According to ωB97M-V//r2SCAN+rVV10, 1,3-dimethylimidazol-2-ylidene adsorbed on bare Cu2O(111) (coverage 0.81 per nm², intact) (remark: at best metastable, as a reacted form is lower in r2SCAN+rVV10) has an E_ads (negative for stable adsorption) of -2.61 eV.
According to r2SCAN+rVV10, HBr on amorphous HfO2 bearing 6.7 nm⁻² F (coverage 0.84 per nm², intact) (remark: not checked against measurements; one small patch, and a learned potential made the glass; the surface is metastable, as it has a lower form; at best metastable, as a reacted form is lower in r2SCAN+rVV10; a bond of the surface opens) has an E_ads (negative for stable adsorption) of -0.65 eV.
According to ωB97M-V//r2SCAN+rVV10, O3 on amorphous SiO2 bearing 4.1 nm⁻² F (coverage 0.69 per nm², intact) (remark: not checked against measurements; one small patch, and a learned potential made the glass; the surface is metastable, as it has a lower form) has an E_ads (negative for stable adsorption) of -0.34 eV.
At the RPBE//rev-vdW-DF2 level, SiHF3 adsorbed on the Si-terminated CoSi2(111) surface (remark: the same calculation in rev-vdW-DF2 missed its lab check) shows an adsorption energy (negative values indicate binding) of 0.08 eV and a ΔE_form with HF, SiH4 and H2 gases as the energy reference of -3.44 eV.